Simulation summary

1. Sr3YMg4 in P4/mmm, #123: DFT (r2SCAN) elastic shear modulus 15.1 GPa, elastic modulus (E) 37.5 GPa, Poisson's coefficient ν 0.25, density 2.72 g/cm^3, hydrostatic bulk modulus 24.6 GPa, universal anisotropy index A^U 2.1
2. Sc3AlO6 in Cmc21, #36: r²SCAN+SOC bandgap (r2SCAN, SOC included) 4.70 eV
3. Ca3PdSn5 in P-62m, #189: DFT (r2SCAN) (remark: metallic, and in good metals electrons carry most of the heat) ratio of bulk to shear moduli (K/G) 3.18, longitudinal sound velocity 3.60 km s⁻¹, shear sound velocity 1.69 km s⁻¹, average sound velocity 1.91 km s⁻¹, Debye temperature (ΘD) 191 K, lower limit of lattice thermal conductivity 0.44 W/(m·K)
4. Gd3Sb5O12 in I-43m, #217: DFT (r2SCAN) Vzz at the Gd nucleus -24.4 ×10²¹ V/m², EFG asymmetry parameter η at the Gd site 0.00, magnitude of the Gd quadrupole coupling constant 750 MHz, maximum gadolinium nuclear quadrupole resonance (NQR) frequency 375 MHz
5. Cu4Au3Zn2 in P-1, #2: DFT (r2SCAN) imaginary dielectric function ε2 (interband only) at 3 eV 8.2, imaginary dielectric function ε2 (interband only) at 5 eV 4.5
6. Ca2NiPt4Ga3 in P-4m2, #115: DFT (r2SCAN) local magnetic moment on Ni 0.18 μB
7. Pd8Al2Se in C2/m, #12: DFT (r2SCAN) product of resistivity and electron mean free path along the least favourable axis 23.2 ×10⁻¹⁶ Ω m²
8. Ca2ScIn3 in Cmmm, #65: DFT (r2SCAN) imaginary dielectric function ε2 (interband only) at 0.5 eV 39, imaginary dielectric function ε2 (interband only) at 0.75 eV 26, imaginary dielectric function ε2 (interband only) at 1 eV 21, imaginary dielectric function ε2 (interband only) at 1.25 eV 20, imaginary dielectric function ε2 (interband only) at 1.5 eV 21, imaginary dielectric function ε2 (interband only) at 2 eV 24
9. Tc5Si3 in I4/mcm, #140: DFT (r2SCAN) Fermi-level density of states 0.82 per eV per atom
10. (BBrCl2)(BBr3) in Pm, #6: r²SCAN+rVV10 ΔHf -0.8 eV/atom
11. Cu14Sc14O37 in P1, #1: DFT (r2SCAN) dNN(Cu–O) 1.80 Å, dNN(Sc–O) 2.04 Å
12. Ta2Be17 in R-3m: DFT (r2SCAN) Drude plasma energy ħΩ_p 4.38 eV, root-mean-square Fermi velocity 5.92 ×10⁵ m/s, interconnect figure of merit ρλ 15.9 ×10⁻¹⁶ Ω m², lowest free-carrier plasma energy 4.27 eV, maximum Drude plasma frequency 4.61 eV, ρ0λ along the best axis 14.5 ×10⁻¹⁶ Ω m²